Computed values

With DFT-r2SCAN, we obtain for Ti$_{2}$N$_{2}$S in P6$_{3}$/mmc a d$_{NN}$(Ti–N) of 1.99 Å and a d$_{NN}$(Ti–S) of 2.67 Å.
With r²SCAN+rVV10, we obtain for La$_{3}$SrSe$_{4}$ in Cmmm a d$_{NN}$(La–Se) of 3.05 Å and a d$_{NN}$(Sr–Se) of 3.05 Å.
With r²SCAN+rVV10, we obtain for BiEu$_{2}$Ca$_{2}$AsO in I4mm a d$_{NN}$(Ca–O) of 2.33 Å, a d$_{NN}$(Eu–O) of 2.47 Å, a d$_{NN}$(Eu–As) of 3.09 Å and a d$_{NN}$(Ca–Bi) of 3.31 Å.
Calculations on KVPO4·H2O in Pmn21 with r²SCAN+U yield a d$_{NN}$(H–O) of 0.98 Å, a d$_{NN}$(P–O) of 1.52 Å, a d$_{NN}$(V–O) of 2.10 Å and a d$_{NN}$(K–O) of 2.66 Å.
Calculations on Sn$_{2}$Au$_{4}$Ag$_{3}$ in P$\bar{1}$ with DFT-r2SCAN yield an Au–Au nearest-neighbor distance of 2.86 Å, an Ag–Ag nearest-neighbor distance of 2.88 Å, a d$_{NN}$(Ag–Au) of 2.91 Å and a d$_{NN}$(Au–Sn) of 2.92 Å.
Calculations on CuNi$_{15}$Co$_{4}$ in P4/mmm with DFT-r2SCAN yield a d$_{NN}$(Co–Ni) of 2.44 Å, a d$_{NN}$(Ni–Cu) of 2.46 Å and a Ni–Ni nearest-neighbor distance of 2.46 Å.
With DFT-r2SCAN, we obtain for Sc2NiGa in P4/mmm a d$_{NN}$(Sc–Ni) of 2.74 Å and a d$_{NN}$(Sc–Ga) of 2.89 Å.
Calculations on NiFeP$_{6}$ in C2/m with DFT-r2SCAN yield a d$_{NN}$(Fe–P) of 2.19 Å, a P–P nearest-neighbor distance of 2.24 Å and a d$_{NN}$(Ni–P) of 2.25 Å.
With DFT-r2SCAN, we obtain for Sn$_{2}$GaNi$_{9}$ in P4/mmm a d$_{NN}$(Ni–Ga) of 2.48 Å, a Ni–Ni nearest-neighbor distance of 2.48 Å and a d$_{NN}$(Ni–Sn) of 2.58 Å.
Calculations on Zn$_{2}$Pt$_{3}$Ti in P4/mmm with DFT-r2SCAN yield a d$_{NN}$(Pt–Zn) of 2.65 Å and a d$_{NN}$(Ti–Pt) of 2.74 Å.
With DFT-r2SCAN, we obtain for Zn$_{6}$AuPt$_{2}$ in Immm a d$_{NN}$(Pt–Zn) of 2.54 Å and a d$_{NN}$(Au–Zn) of 2.62 Å.
Calculations on Pd$_{3}$Tl$_{4}$Cl$_{10}$ in I$\bar{4}$2d with r²SCAN+rVV10 yield a d$_{NN}$(Pd–Cl) of 2.30 Å and a d$_{NN}$(Tl–Cl) of 3.12 Å.
With DFT-r2SCAN, we obtain for Al$_{3}$RbP$_{6}$O$_{20}$ in C222$_{1}$ a d$_{NN}$(P–O) of 1.49 Å, a d$_{NN}$(Al–O) of 1.73 Å and a d$_{NN}$(Rb–O) of 2.96 Å.
Calculations on InZn$_{2}$RhSc$_{4}$ in R$\bar{3}$m with DFT-r2SCAN yield a d$_{NN}$(Sc–Rh) of 2.69 Å, a d$_{NN}$(Sc–Zn) of 2.83 Å and a d$_{NN}$(Sc–In) of 2.99 Å.
With DFT-r2SCAN, we obtain for GdTlP$_{4}$O$_{12}$ in C2/c a d$_{NN}$(P–O) of 1.48 Å, a d$_{NN}$(Gd–O) of 2.37 Å and a d$_{NN}$(Tl–O) of 2.79 Å.
With DFT-r2SCAN, we obtain for Co2Sn5 in C2/c a d$_{NN}$(Co–Sn) of 2.58 Å.
Calculations on CuBa$_{2}$O$_{2}$F$_{2}$ in I4/mmm with r²SCAN+U yield a d$_{NN}$(Cu–O) of 2.05 Å and a d$_{NN}$(Ba–F) of 2.63 Å.
Calculations on BiInSeS2 in P21/m with r²SCAN+rVV10 yield a d$_{NN}$(In–S) of 2.59 Å, a d$_{NN}$(Bi–S) of 2.68 Å and a d$_{NN}$(In–Se) of 2.70 Å.
With DFT-r2SCAN, we obtain for LaMg3 in P63/mmc a Mg–Mg nearest-neighbor distance of 3.25 Å and a d$_{NN}$(La–Mg) of 3.37 Å.
With DFT-r2SCAN, we obtain for Al$_{2}$WV$_{5}$ in Pbam a d$_{NN}$(V–Al) of 2.57 Å, a V–V nearest-neighbor distance of 2.59 Å and a d$_{NN}$(V–W) of 2.61 Å.
Calculations on CoZr$_{3}$ in Pnma with DFT-r2SCAN yield a d$_{NN}$(Zr–Co) of 2.53 Å.
With r²SCAN+rVV10, we obtain for AcNa$_{2}$KI$_{6}$ in R3 a d$_{NN}$(Na–I) of 3.15 Å, a d$_{NN}$(Ac–I) of 3.27 Å and a d$_{NN}$(K–I) of 3.41 Å.
With DFT-r2SCAN, we obtain for YFe in Cmcm a Fe–Fe nearest-neighbor distance of 2.43 Å and a d$_{NN}$(Y–Fe) of 2.97 Å.
Calculations on TlIBr$_{3}$ in P$\bar{1}$ with r²SCAN+rVV10 yield a d$_{NN}$(I–Br) of 2.66 Å and a d$_{NN}$(Tl–Br) of 3.26 Å.
Calculations on AlGaFe$_{3}$ in R$\bar{3}$m with DFT-r2SCAN yield a Fe–Fe nearest-neighbor distance of 2.49 Å, a d$_{NN}$(Fe–Al) of 2.51 Å and a d$_{NN}$(Fe–Ga) of 2.52 Å.
Calculations on HfMnZnS$_{4}$ in Imma with DFT-r2SCAN yield a d$_{NN}$(Zn–S) of 2.31 Å, a d$_{NN}$(Hf–S) of 2.53 Å and a d$_{NN}$(Mn–S) of 2.53 Å.
With DFT-r2SCAN, we obtain for Rh$_{2}$PuSi$_{2}$ in I4/mmm a d$_{NN}$(Rh–Si) of 2.39 Å and a d$_{NN}$(Pu–Si) of 3.12 Å.
With DFT-r2SCAN, we obtain for GaZnLa$_{3}$ in Fmmm a Zn–Zn nearest-neighbor distance of 2.51 Å, a d$_{NN}$(La–Ga) of 3.14 Å and a La–La nearest-neighbor distance of 3.20 Å.
With DFT-r2SCAN, we obtain for GaTl$_{2}$KF$_{6}$ in Fm$\bar{3}$m a d$_{NN}$(Ga–F) of 1.89 Å, a d$_{NN}$(K–F) of 2.50 Å and a d$_{NN}$(Tl–F) of 3.12 Å.
With DFT-r2SCAN, we obtain for BaRhCuZn in R3m a d$_{NN}$(Rh–Zn) of 2.53 Å, a d$_{NN}$(Cu–Zn) of 2.54 Å and a d$_{NN}$(Ba–Cu) of 3.02 Å.
With DFT-r2SCAN, we obtain for Ti$_{2}$Sc in Cmcm a Ti–Ti nearest-neighbor distance of 2.85 Å and a d$_{NN}$(Sc–Ti) of 3.00 Å.
With DFT-r2SCAN, we obtain for Ni2IrSn4 in R-3m a d$_{NN}$(Ni–Sn) of 2.57 Å, a d$_{NN}$(Ni–Ir) of 2.64 Å and a d$_{NN}$(Ir–Sn) of 2.70 Å.